1. MgAs2O4 in P42/mbc: DFT-r2SCAN electron density-of-states effective mass 1.1 m0, Nc at room temperature 2.9e+19 cm^-3, energy offset of the second conduction band from the first 0.22 eV, effective mass of holes 2.1 m0, hole density-of-states effective mass 5.7 m0, hole effective density of states (Nv) at room temperature 3.4e+20 cm^-3
2. Au2PdSn in P4/mmm, no. 123: DFT-r2SCAN ΔEf -0.15 eV atom⁻¹
3. InTaS2 in P-6m2, no. 187: DFT-r2SCAN real part ε1 of the complex permittivity for 633 nm light 3.3, imaginary part of the relative permittivity at 633 nm 10
4. Zr3Au4Al2 in C2/m, no. 12: DFT-r2SCAN B0 137 GPa
5. C2H18CoN2O12S2 in P-1, no. 2: DFT-HSE06 computed minimum direct energy gap 5.06 eV
6. Cr3SeI6Br in P3m1, no. 156: r2SCAN+U+rVV10 Curie temperature TC 81 K, magnetic ordering temperature in the mean-field approximation 342 K, ΘCW 342 K, spin wave (SW) bandwidth WSW 88 meV
7. MgTa2Pd9 in P4/mmm, no. 123: DFT-r2SCAN ε″ (interband, 0.5 eV) 17, ε″ (interband, 0.75 eV) 19, ε″ (interband, 1 eV) 22, ε″ (interband, 1.25 eV) 27, ε″ (interband, 1.5 eV) 44, ε″ (interband, 2 eV) 39
8. La2ScRhPd2Sn3 in Amm2: DFT-r2SCAN La 5d partial density of states at the Fermi level per eV per La atom 0.54, La 4f partial density of states at the Fermi level per eV per La atom 0.057, Sc 3d partial density of states at the Fermi level per eV per Sc atom 0.60, Rh 4d partial density of states at the Fermi level per eV per Rh atom 0.27, Pd 4d partial density of states at the Fermi level per eV per Pd atom 0.11, Sn 5s partial density of states at the Fermi level per eV per Sn atom 0.016
9. La7GaBi2N2 in I4/mmm, no. 139: r2SCAN+rVV10 N 2p partial density of states at the Fermi level per eV per N atom 0.063
10. La2Au3Si in Fmmm, no. 69: DFT-r2SCAN B0 88 GPa
11. Fe2BP3O12 in P63/m, no. 176: r2SCAN+U ratio of bulk to shear moduli (K/G) 1.56, longitudinal speed of sound 6.49 km s⁻¹, transverse wave speed cT 3.82 km s⁻¹, mean acoustic wave velocity 4.23 km s⁻¹, Debye temp. 557 K, minimum lattice thermal conductivity 1.5 W/(m·K)
12. Zr9Mo4Rh in P63/mmc, no. 194: DFT-r2SCAN computed energy band gap 0.00 eV